According to DFT-PBEsol, the Σ35 (513)[11-2] symmetric tilt grain boundary in fcc Ir (remark: not checked against measurements) has an interfacial work of separation of 5.14 J m-2.
At the rev-vdW-DF2 level, W(110) with adsorbed Al(CH3)Cl2 (remark: this method missed its lab check on binding energies; some starts fell apart, so it may be short-lived) shows a ΔG_ads (harmonic approximation, 200 °C, 10 Pa) of -1.08 eV, a ΔG_ads (harmonic approximation, 300 °C, 10 Pa) of -0.82 eV and a ΔG_ads (harmonic approximation, 400 °C, 10 Pa) of -0.56 eV.
According to DFT-r2SCAN, monoclinic (P21/c) ZrO2 with Al on 6.25% of the cation sites, compensating vacancies on 1.56% of the O sites and uncompensated vacancies on 1.56% of the O sites (stress-free, one quasi-random Zr30Al2O62 cell) (remark: not checked against measurements) has an energy relative to the polar orthorhombic Pca2_1 phase of -26.9 meV per formula unit.
According to rev-vdW-DF2, H2 on the Si-terminated (10-12) surface of TaSi2 (remark: this method missed its lab check on binding energies) has a ΔG_ads (harmonic approximation, 200 °C, 10 Pa) of 0.61 eV, a ΔG_ads (harmonic approximation, 300 °C, 10 Pa) of 0.74 eV and a ΔG_ads (harmonic approximation, 400 °C, 10 Pa) of 0.86 eV.